Computed values

Within HSE06 hybrid DFT, V$_2$GaN in R$\bar{3}$m, no. 166 is found to have an electronic DOS in a window of about ±0.2 eV centered on the Fermi energy of 0.640 states/eV per atom and a mean Fermi velocity ⟨v$_F$⟩ of 4.397 10⁵ m/s.

AuPAs in P3m1, no. 156 was studied in r2SCAN+SOC, where its electronic DOS in a window of about ±0.2 eV centered on the Fermi energy equals 0.378 states/eV per atom.